Simulation summary

HSE06-D3(BJ)//r²SCAN+rVV10 run on amorphous-phase HfO₂, θ(F) = 6.7 nm⁻², reaction Hf(acac)* + F* + Hacac(g) → Hf(acac)2* + HF(g) at a top Hf atom (originally bonded to 5 F and 1 O), periodic surface cell, 1.19 nm² in area (remark: not checked against measurements; a state may be metastable; crowded by its periodic images; one patch of a glass that a learned potential made; the surface is metastable, as it has a lower form) finished: reaction energy of the ligand's uptake = -0.23 eV
HSE06-D3(BJ)//r²SCAN+rVV10 run on β-ZrF₄(100) with one additional formula unit of ZrF₄, reaction Zr* + F* + Hhfac(g) → Zr(hfac)* + HF(g) at the added Zr atom (originally bonded to 6 F), periodic surface cell, 1.54 nm² in area (remark: not checked against measurements) finished: reaction energy of the ligand's uptake = -0.52 eV
r²SCAN+rVV10 run on β-ZrF4(100), reaction ZrI3* + F* + HI(g) → ZrI4* + HF(g) at a top Zr atom (originally bonded to 6 F), 1.54 nm² cell (remark: not checked against measurements) finished: reaction energy of the ligand's uptake = 1.11 eV
RPBE//r²SCAN+rVV10 run on CdF₂(111) surface, reaction Cd* + F* + Al(CH3)3(g) → Cd(CH3)* + AlF(CH3)2(g) at a top Cd atom (originally bonded to 7 F), periodic surface cell, 1.50 nm² in area (remark: not checked against measurements; a state may be metastable) finished: reaction energy of the ligand's uptake = -0.02 eV
HSE06-D3(BJ)//r²SCAN+rVV10 run on amorphous HfF₄ model, reaction HfH2* + F* + H2(g) → HfH3* + HF(g) at a top Hf atom (originally bonded to 6 F), periodic surface cell, 1.39 nm² in area (remark: not checked against measurements; includes a rearrangement of the surface; one site of one small amorphous model) finished: reaction energy of the ligand's uptake = 1.67 eV
ωB97M-V//r²SCAN+rVV10 run on fluorinated β-Ga2O3(010), with 11.6 F per nm², reaction Ga* + F* + H(Me2amd)(g) → Ga(Me2amd)* + HF(g) (Me2amd = N,N'-dimethylacetamidinate) at a top Ga atom (originally bonded to 3 F and 2 O), 1.37 nm² cell (remark: not checked against measurements; the surface is metastable, as it has a lower form) finished: reaction energy of the ligand's uptake = -1.43 eV
rev-vdW-DF2//r²SCAN+rVV10 run on fivefold-coordinated site on ScF₃(100), reaction Sc* + F* + C2H6(g) → Sc(C2H5)* + HF(g) at a top Sc atom (originally bonded to 5 F), periodic surface cell, 1.62 nm² in area (remark: not checked against measurements) finished: reaction energy of the ligand's uptake = 2.95 eV
r²SCAN+rVV10 run on fluorine-passivated α-Al₂O₃(0001) with 10.2 fluorine atoms per nm², reaction Al(OCH3)2* + F* + CH3OH(g) → Al(OCH3)3* + HF(g) at a top Al atom (originally bonded to 3 F and 3 O), 1.37 nm² supercell with the surface rebuilt (remark: not checked against measurements; the starting site has a lower form; the surface has many rebuilt forms, and lower ones may exist) finished: reaction energy of the ligand's uptake = 0.11 eV
ωB97M-V//r²SCAN+rVV10 run on amorphous AlF₃ model, reaction Al* + F* + CH4(g) → Al(CH3)* + HF(g) at a top Al atom (originally bonded to 5 F), periodic surface cell, 1.39 nm² in area (remark: not checked against measurements; one site of one small amorphous model) finished: reaction energy of the ligand's uptake = 1.86 eV
rev-vdW-DF2//r²SCAN+rVV10 run on SnO₂(110) (rutile, fluorinated, F coverage 9.3 nm⁻²), reaction SnCl3* + F* + SiCl4(g) → SnCl4* + SiFCl3(g) at a top Sn atom (originally bonded to 5 O and 1 F), periodic surface cell, 1.29 nm² in area (remark: not checked against measurements; a state may be metastable; sensitive to the slab's thickness; the last uptake includes an O atom's return to its site) finished: reaction energy of the ligand's uptake = 0.05 eV
r²SCAN+rVV10 run on fluorinated m-HfO₂(1̄11), F areal density 18.3 × 10¹⁴ cm⁻², reaction Hf(HCOO)3* + F* + HCOOH(g) → Hf(HCOO)4* + HF(g) at a top Hf atom (originally bonded to already come out onto the surface, 6.3 Å from its site, and has 6 F), 1.31 nm² supercell with the surface rebuilt (remark: not checked against measurements; the surface has many rebuilt forms, and lower ones may exist; the surface is metastable, as it has a lower form) finished: reaction energy of the ligand's uptake = -0.26 eV
rev-vdW-DF2//r²SCAN+rVV10 run on adatom on Cu(111), reaction Cu* + Htfac(g) → Cu(tfac)* + 0.5 H2(g) (tfac = trifluoroacetylacetonate) at the added Cu atom (originally bonded to 3 Cu), periodic surface cell, 1.37 nm² in area (remark: not checked against measurements) finished: reaction energy of the ligand's uptake = -0.83 eV